When aluminum antimonide (AlSb) (F4̄3m) is calculated with HSE06, the theoretical bandgap is 1.71 eV. In the lab, it shows a band gap of 1.62 eV (300 K).
When fluorite-type lead fluoride ((001) in-plane biaxial strain of +2.4%, no out-of-plane cell relaxation) is calculated with PBEsol (remark: doubtful), the harmonic average of the effective mass of holes over crystal directions is 4.275 mₑ.
We ran PET-OMAD-S (machine-learned potential) on Ta3VC4 (Pmmm) and found that its formation energy is -0.62 eV/atom.
We ran PBE on ZrPt6Si6 (P6/mmm) (at 10 GPa) (remark: doubtful) and found that its electronic DOS in a window of about ±0.4 eV centered on the Fermi energy is 0.451 states/eV per atom.
When Ca₄Nb₂O₉ (P3̄m1) is calculated with SevenNet-l3i5 (machine-learned potential), the lowest zone-center optical phonon frequency (negative if imaginary) is -214.9 cm-1.
When Ga₆SSe₅ (Cm) is calculated with r2SCAN+D4, the harmonic average of the effective mass of holes over crystal directions is 0.338 mₑ.
When SnGeSi2O8 (Immm) (+2% uniaxial strain along [100]) is calculated with LAK, the average volume per atom is 9.4 Å3/atom.
When Al₂CuTa (I4/mmm) is calculated with PET-OMat-S (machine-learned potential), the lowest zone-center optical phonon frequency (negative if imaginary) is -71.00 cm-1.
We ran r2SCAN+D3(BJ) on Pt₂S₃Se₃Sn (P3m1) (under uniaxial strain of -0.75% in the [112̄0] direction) and found that its mean transverse strain ε_trans is 0.315 %.
When zirconium germanate (ZrGeO₄) (Cmmm) is calculated with LDA (VWN), the theoretical Eg^dir is 1.158 eV.
We ran SevenNet-l3i5 (machine-learned potential) on LaGaO3 (P63/mmc) and found that its formation energy is -2.61 eV/atom.
We ran RPBE on HfO₄V (Pc) (collinear AFM, moments changing sign from one (001) plane to the next) and found that its electronic DOS in a window of about ±0.4 eV centered on the Fermi energy is 0.348 states/eV per atom and its max. atomic spin moment ms is 0.843 Bohr magnetons.